1. BaNiSe2 in #129: r2SCAN meta-GGA Fermi-level density of states 0.26 per eV per atom
2. Ag5Al7 in #38: r2SCAN meta-GGA Fermi-level density of states 0.29 per eV per atom
3. Ag2TiV2Se6 in C2/m: r2SCAN meta-GGA Fermi-level density of states 0.19 per eV per atom
4. Sc4PdCuGa2 in #166: r2SCAN meta-GGA Fermi-level density of states 0.49 per eV per atom
5. SrIrIn5 in #123: r2SCAN meta-GGA Fermi-level density of states 0.30 per eV per atom
6. ordered Zr0.2Ti0.8 in #87: r2SCAN meta-GGA Fermi-level density of states 1.18 per eV per atom
7. B2 MgPd: r2SCAN meta-GGA Fermi-level density of states 0.40 per eV per atom
8. Nb3V3Sb2 in #155: r2SCAN meta-GGA Fermi-level density of states 0.42 per eV per atom
9. Ba5AcS6 in #12: r2SCAN+rVV10 Fermi-level density of states 0.22 per eV per atom
10. La2Al3Sn in #25: r2SCAN meta-GGA Fermi-level density of states 0.41 per eV per atom
11. Ca3Ni6Zn2 in #229: r2SCAN meta-GGA Fermi-level density of states 0.72 per eV per atom
12. Ni4Cu3Ge in Pmma: r2SCAN meta-GGA Fermi-level density of states 0.47 per eV per atom